* a single Cu adatom at a B step (with a triangular microfacet) of Ag(111): transition-state theory on PBEsol with r2SCAN+rVV10's prefactor (remark: the same calculation in r2SCAN+rVV10 missed its lab check on barriers) terrace diffusion hop rate per path at 25 °C 6.7e+10 s⁻¹
* gas-phase ligand exchange Co(tmeda)Cl2 + AlI3 → Co(tmeda)ClI + AlClI2, tmeda: tetramethylethylenediamine: ωB97M-V//ωB97X-D3(BJ) (remark: not checked against measurements) Δ_rH(298 K) -26.5 kJ/mol, ΔG_rxn (100 °C, 1 bar) -31.1 kJ/mol, ΔG_rxn (200 °C, 1 bar) -32.3 kJ/mol, ΔG_rxn (300 °C, 1 bar) -33.6 kJ/mol, ΔG_rxn (400 °C, 1 bar) -34.8 kJ/mol
* C (space group Fd-3m), O_C-O_C pair, charge +1, spin 1/2, about Cs symmetry, nucleus: C with 4 C at 1.49 to 1.55 Å, 1.49 Å from the atom with the most spin: DD-PBE0 on HSE06 geometries isotropic HFCC for ¹³C -22.2 MHz, axial component b of the carbon-13 hyperfine tensor (A∥ = a + 2b) 0.94 MHz, net spin within the atom's Voronoi cell -0.005 electrons
* substitutional Fe on the N site (Fe_N) in freestanding monolayer h-BN: dielectric-dependent range-separated hybrid r2SCAN (remark: such values missed their lab check) charge-state transition level (+2/+1) referenced to the VBM -0.04 eV, CTL (+2/+1) w.r.t. vacuum -7.89 eV, charge-state transition level (+1/0) referenced to the VBM 3.07 eV, CTL (+1/0) w.r.t. vacuum -4.78 eV, charge-state transition level (0/-1) referenced to the VBM 5.82 eV, CTL (0/-1) w.r.t. vacuum -2.02 eV
* gas-phase dissociative ionization e⁻ + VH(OEt)3 → VH(OEt)2 + OEt⁺ (rearranged) + 2 e⁻: B2GP-PLYP-D3(BJ)//ωB97X-D3(BJ) (remark: not checked against measurements) thermodynamic threshold (T = 0 K) 9.81 eV
* 3C-SiC, H_i-P_Si pair, 3C polytype, charge +1, spin 1/2, about C3v symmetry, nucleus: P with 1 H at 1.72 Å and 3 C at 1.77 Å, part of the defect and with the most spin: r2SCAN on HSE06 geometries (remark: this charge is never the stable one; the isotropic part lacks core polarization) ³¹P isotropic hyperfine interaction a_iso 432 MHz, ³¹P anisotropic hyperfine coupling constant b (A∥ = a + 2b) 175 MHz
* Be1 Se1 (space group F-43m), stretched along [100], otherwise unconstrained: PBEsol (remark: not checked against measurements; in r2SCAN an instability sets in before the peak) engineering tensile strain at peak stress 47.5 %
* a parallel bilayer of MoSi2N4 sliding from AbBcBbA BcCaCcB to AbBcBbA CaAbAaC stacking, at -4% biaxial strain, sites lettered from the bottom, anions in capitals: LDA (remark: not checked against measurements) C11 component of the monolayer's 2D stiffness tensor 695.7 N/m, C12 component of the monolayer's 2D stiffness tensor 244.5 N/m
* amorphous InGaO_x (In/Ga = 2/1), 108 O atoms, sample 6, generated by quenching, no defect introduced: LAK on r2SCAN geometries (remark: such values missed their lab check; a learned potential made the glass) mean absolute ¹⁷O NQCC (C_Q) over all O nuclei 3.53 MHz, mean absolute ¹⁷O quadrupolar coupling constant C_Q over the 58 sites coordinated by 3 metal atoms 4.50 MHz, mean absolute ¹⁷O quadrupolar coupling constant C_Q over the 50 sites coordinated by 4 metal atoms 2.41 MHz
* a-In–Ga–Zn–O with cation ratio In:Ga:Zn = 10:1:1, O atom (bonded to 3 In and 1 Zn; 3.93 Å from the defect) at interstitial H (charge -1; as H on metal; nearest metals Ga at 1.6 Å, In at 2.9 Å, In at 3.1 Å, Zn at 3.2 Å and In at 3.3 Å): r2SCAN (remark: such values missed their lab check; a learned potential made the glass; the structure isn't a minimum in HSE06; usually not the lowest form at this charge) ¹⁷O quadrupolar coupling constant C_Q 2.27 MHz, η (EFG) 0.24
* product complex of the vapor-phase ligand redistribution Ti(CH3)2I2 + Al(CH3)3 → Ti(CH3)3I + Al(CH3)2I, 2S+1 = 1: PBE0-D3(BJ)//ωB97X-D3(BJ) (remark: not checked against measurements) enthalpy at 298 K with respect to the infinitely separated reactants -47.2 kJ/mol
* amorphous Ga-Zn oxide (Ga:Zn = 5:1), Ga atom (with a share of the trapped electrons; neighbours O at 1.92, 1.95 and 2.04 Å; nearest metal Ga at 2.52 Å; 1.59 Å from the defect) at an O vacancy (charge 0; the missing O was bonded to 2 Ga and 1 Zn; nearest metals Ga at 1.2 Å, Ga at 1.6 Å, Zn at 2.5 Å, Ga at 3.1 Å and Ga at 3.3 Å): r2SCAN (remark: not checked against measurements; a learned potential made the glass; with the core hole its sign may differ) initial-state Ga 1s core-level shift (CLS) from the mean Ga binding energy in the defect-free film 0.37 eV, Ga 1s binding energy shift in the initial-state approximation, relative to the same atom without the defect -0.01 eV